DFT results

DFT (LDA) run on Re3Co, film with its surfaces parallel to the (10-10) planes, ~9 Å thick, outermost Re replaced by Mo finished: N(E) within ~0.2 eV of EF = 1.182 states/eV per atom
DFT (PBE) run on Li5Mg(10-10) surface (P-62m), film 9.1 angstroms in thickness finished: N(E) within ~0.2 eV of EF = 0.552 states/eV per atom
DFT (PBEsol) run on TaC(110) surface (F-43m), film 17.0 angstroms in thickness finished: N(E) within ~0.2 eV of EF = 0.372 states/eV per atom
DFT (PBEsol) run on RhPt(110) surface (P4/mmm), film 9.6 angstroms in thickness finished: N(E) within ~0.2 eV of EF = 1.886 states/eV per atom